Within DFT (r2SCAN), substitutional Mg on the Al site at the P-core 30° Shockley partial in AlP (F-43m, no. 216) (Burgers vector 1/6⟨112⟩, line along ⟨110⟩, glide plane (111), core structure: glide set, with its core atoms paired along the line, one defect per 15.5 Å of line) (remark: this method missed its lab check in Si; the clean dislocation would itself be charged; includes the potential of a charged line, which depends on the cell) is found to have an Eb to the dislocation (q = -1, Eb > 0 attractive) of 0.64 eV.

wurtzite CdSe (P63mc) with In on 2.78% of the Cd sites (4.9×10²⁰ cm⁻³) (periodic array of neutral dopants, at the undoped r2SCAN+rVV10 lattice, no spin-orbit coupling) was studied in TASK on r²SCAN geometries (remark: the same calculation in HSE06 missed its lab check; the mass is rough, as the band is strongly mixed), where its electron optical effective mass equals 0.402 m_0 and its unscreened plasma energy ħω_p equals 1.29 eV.

aqueous-phase scission of the germanium–oxygen bond in Ge(OH)-OGeOH (a molecular model for GeO) by HCl (extra explicit H2O: 3, etchant: 1 mol/L, preassociated, mechanism: associative) was studied in PBE0-D3(BJ)/SMD//B3LYP-D4 (remark: this method missed its lab check; the change with temperature is unreliable), where its log10(k_Eyring/s⁻¹) per bond at 80 °C with 1 mol/L pre-associated etchant equals 9.2.

gaseous AlH(NH2) (name: amidohydridoaluminium) was studied in binary-encounter-Bethe (BEB) theory on G0W0 levels//ωB97X-D3(BJ) (remark: this method missed its lab check), where its peak electron-impact total ionization cross section (TICS) equals 6.84 Å².